Simulation summary

compound	system	method	remark	net spin moment of the cell [μB]
Cu3Au-type TaIr3	Mn(Ir) center, 1 of 24 replaced	DFT (PBEsol)	doubtful	1.717